DFT results

Compound & System & Functional & Remark & Common logarithm of the net per-site reaction rate in s⁻¹ at 250 °C, competition from other reactions ignored & Common logarithm of the net per-site reaction rate in s⁻¹ at 400 °C, competition from other reactions ignored & Common logarithm of the net per-site reaction rate in s⁻¹ at 550 °C, competition from other reactions ignored \\
\hline
amorphous SiO2 with 4.1 OH per nm² & reaction O-H* + MoO2Cl2 → O-MoO2Cl* + HCl at a full inhibitor layer of CF3COOH (bound by CF3COOH + OH* → C2O2F3* + H2O; 3.4 per nm²), less one molecule per cell,, 1.45 nm² cell, gas at 10 Pa & transition-state theory on r2SCAN+rVV10 & not checked against measurements; one patch of a glass that a learned potential made; the slab has a lower form; with estimated vibrations & -3.3 & -2.8 & -2.5 \\